Computed values

- IrSi (Pnma), dissolved Na, rich limits set by the pure elements or spontaneous vacancies, ignoring other compounds: r2SCAN (remark: this method missed its lab check; may not be converged with the cell's size; this route is in doubt) activation energy for Si-vacancy-mediated diffusion at equilibrium under Ir-rich conditions, referenced to the most stable site 2.87 eV, activation energy for Si-vacancy-mediated diffusion at equilibrium under Si-rich conditions, referenced to the most stable site 7.08 eV
- titanium monosilicide (Pnma, #62), La solute, rich limits set by the pure elements or spontaneous vacancies, ignoring other compounds: r2SCAN (remark: this method missed its lab check; this route is in doubt) activation energy for Si-vacancy-mediated diffusion at equilibrium under Ti-rich conditions, referenced to the most stable site 2.12 eV, activation energy for Si-vacancy-mediated diffusion at equilibrium under Si-rich conditions, referenced to the most stable site 6.95 eV
- TaSi2 (P6222), dissolved Pd, rich limits set by the pure elements or spontaneous vacancies, ignoring other compounds: PBEsol on r2SCAN geometries (remark: the same calculation in r2SCAN missed its lab check) activation energy for Si-vacancy-mediated diffusion at equilibrium under Ta-rich conditions, referenced to the most stable site 2.24 eV, activation energy for Si-vacancy-mediated diffusion at equilibrium under Si-rich conditions, referenced to the most stable site 3.81 eV
- RuSi (Pm-3m), dissolved V, rich limits set by the pure elements or spontaneous vacancies, ignoring other compounds: optB86b-vdW on r2SCAN geometries (remark: the same calculation in r2SCAN missed its lab check; the lone guest isn't fully relaxed; a moment differs between the k-meshes; this route is in doubt) activation energy for Si-vacancy-mediated diffusion at equilibrium under Ru-rich conditions, referenced to the most stable site 3.53 eV, activation energy for Si-vacancy-mediated diffusion at equilibrium under Si-rich conditions, referenced to the most stable site 4.90 eV